Task: estimate the optB88-vdW result for tongbaite (Cr<sub>3</sub>C<sub>2</sub>).
Answer: net spin moment 0.00 μB per atom